{"compound": "isolated Be⁰–Mg⁰ atom pair", "system": "lowest electronic state found, unrestricted calculation", "method": "scalar-relativistic r²SCAN", "expectation value of the S² operator with the atoms 0.6 Å apart": 2.01, "expectation value of the S² operator with the atoms 0.7 Å apart": 2.06, "expectation value of the S² operator with the atoms 0.8 Å apart": 2.12, "expectation value of the S² operator with the atoms 0.9 Å apart": 2.17, "expectation value of the S² operator with the atoms 1 Å apart": 2.20, "expectation value of the S² operator with the atoms 1.1 Å apart": 2.20}
{"compound": "an isolated pair of neutral Ne and Zr atoms", "system": "lowest electronic state found, spin-unrestricted", "method": "scalar-relativistic r²SCAN", "expectation value of the S² operator with the atoms 0.5 Å apart": 0.00, "expectation value of the S² operator with the atoms 0.6 Å apart": 0.00, "expectation value of the S² operator with the atoms 0.7 Å apart": 2.00, "expectation value of the S² operator with the atoms 0.8 Å apart": 2.00, "expectation value of the S² operator with the atoms 0.9 Å apart": 2.16, "expectation value of the S² operator with the atoms 1 Å apart": 2.10}
{"compound": "an isolated pair of neutral Ne and K atoms", "system": "lowest electronic state found, spin-unrestricted", "method": "scalar-relativistic r²SCAN", "expectation value of the S² operator with the atoms 2.6 Å apart": 0.75, "expectation value of the S² operator with the atoms 2.8 Å apart": 0.75, "expectation value of the S² operator with the atoms 3 Å apart": 0.75}
{"compound": "an isolated pair of neutral Sb and Bi atoms", "system": "lowest electronic state found, spin-unrestricted", "method": "scalar-relativistic r²SCAN", "expectation value of the S² operator with the atoms 0.9 Å apart": 0.44, "expectation value of the S² operator with the atoms 1 Å apart": 0.00, "expectation value of the S² operator with the atoms 1.1 Å apart": 0.00, "expectation value of the S² operator with the atoms 1.2 Å apart": 0.00, "expectation value of the S² operator with the atoms 1.3 Å apart": 0.00, "expectation value of the S² operator with the atoms 1.4 Å apart": 0.00}
{"compound": "isolated Mn⁰–Cs⁰ atom pair", "system": "lowest electronic state found, unrestricted calculation", "method": "scalar-relativistic r²SCAN", "expectation value of the S² operator with the atoms 0.7 Å apart": 0.00, "expectation value of the S² operator with the atoms 0.8 Å apart": 0.00, "expectation value of the S² operator with the atoms 0.9 Å apart": 0.00, "expectation value of the S² operator with the atoms 1 Å apart": 0.00, "expectation value of the S² operator with the atoms 1.1 Å apart": 0.00, "expectation value of the S² operator with the atoms 1.2 Å apart": 2.01}
{"compound": "isolated Kr⁰–Mo⁰ atom pair", "system": "lowest electronic state found, unrestricted calculation", "method": "scalar-relativistic r²SCAN", "expectation value of the S² operator with the atoms 2.2 Å apart": 12, "expectation value of the S² operator with the atoms 2.4 Å apart": 12, "expectation value of the S² operator with the atoms 2.6 Å apart": 12, "expectation value of the S² operator with the atoms 2.8 Å apart": 12, "expectation value of the S² operator with the atoms 3 Å apart": 12, "expectation value of the S² operator with the atoms 3.25 Å apart": 12}
{"compound": "an isolated pair of neutral Be and Br atoms", "system": "lowest electronic state found, spin-unrestricted", "method": "scalar-relativistic r²SCAN", "expectation value of the S² operator with the atoms 0.35 Å apart": 0.76, "expectation value of the S² operator with the atoms 0.4 Å apart": 0.75, "expectation value of the S² operator with the atoms 0.45 Å apart": 0.75, "expectation value of the S² operator with the atoms 0.5 Å apart": 0.75, "expectation value of the S² operator with the atoms 0.6 Å apart": 0.75, "expectation value of the S² operator with the atoms 0.7 Å apart": 0.76}
{"compound": "isolated P⁰–Pt⁰ atom pair", "system": "lowest electronic state found, unrestricted calculation", "method": "scalar-relativistic r²SCAN", "expectation value of the S² operator with the atoms 1.2 Å apart": 0.76, "expectation value of the S² operator with the atoms 1.3 Å apart": 0.76, "expectation value of the S² operator with the atoms 1.4 Å apart": 0.76, "expectation value of the S² operator with the atoms 1.5 Å apart": 0.76, "expectation value of the S² operator with the atoms 1.6 Å apart": 0.76, "expectation value of the S² operator with the atoms 1.8 Å apart": 0.76}